{"formula": "α-quartz SiO2", "case": "B–Mg defect pair (B(Si)–Mg(Si)), charge 0, spin 1/2, about C1 symmetry, nucleus: O with 1 O at 1.33 Å and 1 Mg at 2.12 Å, part of the defect and with the most spin", "xc": "DD-PBE0 on HSE06 geometries", "isotropic ¹⁷O hyperfine coupling a [MHz]": -70.6, "axial ¹⁷O hyperfine coupling b (A∥ = a + 2b) [MHz]": -118, "quadrupole coupling eQVzz/h of ¹⁷O [MHz]": 18.3, "net spin on the atom (in its Voronoi cell) [electrons]": 0.688}
{"formula": "monoclinic HfO2", "case": "B-for-Hf substitution (B(Hf)), charge +1, spin 1, about C1 symmetry, nucleus: O with 3 Hf at 2.11 to 2.24 Å and 1 O at 2.19 Å, 3.84 Å from the atom with the most spin", "xc": "DD-PBE0 on HSE06 geometries", "remark": "a lower, rearranged state exists", "isotropic ¹⁷O hyperfine coupling a [MHz]": -17.7, "axial ¹⁷O hyperfine coupling b (A∥ = a + 2b) [MHz]": -51.4, "quadrupole coupling eQVzz/h of ¹⁷O [MHz]": -10.6, "net spin on the atom (in its Voronoi cell) [electrons]": 0.653}
{"formula": "α-Al2O3", "sg": "R-3c, No. 167", "case": "Si–vacancy defect pair (Si(Al)–V(O)), charge -2, spin 1/2, about C1 symmetry, nucleus: O with 4 Al at 1.85 to 1.97 Å, 2.96 Å from the atom with the most spin", "xc": "PBEsol on HSE06 geometries", "isotropic ¹⁷O hyperfine coupling a [MHz]": -34.8, "axial ¹⁷O hyperfine coupling b (A∥ = a + 2b) [MHz]": -3.17, "quadrupole coupling eQVzz/h of ¹⁷O [MHz]": 1.77, "net spin on the atom (in its Voronoi cell) [electrons]": 0.034}